With HSE06 ΔSCF on r²SCAN+rVV10 geometries, we obtain for a surface Al atom (bonded to 3 O, and to N of the adsorbate; 0.3 Å above the adsorbate-free surface's top heavy atom; one of 2 alike) beside reacted ZrCp(NMe2)3 (split into C6H18N3Zr (on Al and O) and C5H5 (on Al)) on bare alpha-Al₂O₃ (0001) (coverage 0.73 × 10¹⁴ cm⁻²) (remark: its lab check passed, but had no case like this; other products may be lower) an Al 2p3/2 binding energy shift relative to the substrate peak of -0.45 eV.